Simulation summary

CuIn₂AsSe₂ (space group I-4m2) was studied in HSE06, where its theoretical band gap equals 0.52 eV.
PbSiO4 (space group I41/amd) was studied in HSE06, where its theoretical band gap equals 2.04 eV.
NaSn₂Sb₂ (space group C2/m) was studied in r2SCAN+rVV10, where its cell volume per atom equals 30.3 Å³ per atom.
Within HSE06, BaSr(O₂)₂ (space group P4/mmm) is found to have a net magnetization of 0.00 μB per atom.